Computed values

At the r2SCAN+rVV10 level, tetrakis(dimethylamido)hafnium adsorbed on a full inhibitor layer of bis(dimethylamino)dimethylsilane (bound by SiMe2(NMe2)2 → SiC4H12N* + C2H6N*; 1.3 per nm²), less one molecule per cell, on bare TaN(100) (cubic, distorted) (1.54 nm² supercell) (remark: the ideal slab's distortion is peculiar to this cell) shows a shortest distance from the molecule's N to the surface's Ta of 2.31 Å, a shortest distance from the molecule's Hf to the surface's N of 2.04 Å, a height of the precursor's Hf above the undisturbed layer's top heavy atom of -0.9 Å and a net Bader charge of the adsorbed molecule of -0.25 e.